* MoCl5 adsorbed on Mo(110) precovered with 3.6 CH3 per nm², 1.12 nm² cell: rev-vdW-DF2 (remark: a bond is so stretched that an adsorbate may be little more than its pieces; an adsorbed state may be short-lived; it may split as it lands) minimum Mo-Mo bond length between adsorbate and surface 2.54 Å, shortest adsorbate-to-substrate Cl–Mo bond distance 2.44 Å, d_max(Mo-Cl) within the adsorbate 2.48 Å
* Mo(HCl)(NH2) adsorbed on Mo/N-terminated β-Mo2N(001): rev-vdW-DF2 (remark: some starts fell apart, so it may be short-lived) minimum Mo-Mo bond length between adsorbate and surface 2.49 Å, shortest adsorbate-to-substrate N–Mo bond distance 2.17 Å, adsorbate Mo–Cl bond length 2.51 Å, adsorbate Cl–H bond length 1.33 Å, adsorbate Mo–N bond length 2.14 Å, adsorbate N–H bond length 1.03 Å